Calculated properties

Within r2SCAN meta-GGA, AgCd2InO4 (space group I-42m, no. 121) (on the lattice of AgZn2InO4) is found to have a mean distance to the closest neighbouring atom of 2.029 Å and an average of the 4 shortest interatomic distances from the Cd site of 2.077 Å.